PBEsol run on AlCu2Ca (10-10) surface in P63/mmc, hexagonal, 7.3 Å film finished: electronic density of states near the Fermi level (within about 0.2 eV) = 0.603 states/eV per atom